orthorhombic HfZrTi₂Si₈ (Amm2, no. 38), neutral V_Si (site 4 of 6), cell size N_atoms = 36 by r²SCAN+D3(BJ)-ATM+SOC -> density of states N(E) averaged over approximately EF ± 0.4 eV 0.267 states/eV per atom
cubic TaSTe (F4̄3m, no. 216) by r2SCAN (remark: doubtful) -> density of states N(E) averaged over approximately EF ± 0.4 eV 0.646 states/eV per atom
tetragonal WMo₃Ge₄Si₄ (P4mm, no. 99), neutral V_Si (next to 4 Ge, 5 Mo and 1 Si), cell size N_atoms = 24 by r2SCAN -> density of states N(E) averaged over approximately EF ± 0.4 eV 0.382 states/eV per atom
NbSe2, Bi substituting for Nb in a sheet, 14.3% Bi by PBE -> density of states N(E) averaged over approximately EF ± 0.4 eV 0.515 states/eV per atom
hexagonal LiYGa₄ (P6̄m2, no. 187), neutral V_Y, cell size N_atoms = 36 by LDA -> density of states N(E) averaged over approximately EF ± 0.4 eV 0.222 states/eV per atom
monoclinic CSi₃ (Pm, no. 6), In_Si (site 9 of 9), on 1 of 18 sublattice sites by GFN1-xTB (tight binding) -> density of states N(E) averaged over approximately EF ± 0.4 eV 0.117 states/eV per atom
α-titanium (P6₃/mmc, no. 194), substitutional vanadium, on 1 of 36 sublattice sites by PBEsol -> density of states N(E) averaged over approximately EF ± 0.4 eV 1.241 states/eV per atom
MgAu2Al (P63/mmc), Ga substituting for Al, 1 in 8 by r2SCAN -> density of states N(E) averaged over approximately EF ± 0.4 eV 0.204 states/eV per atom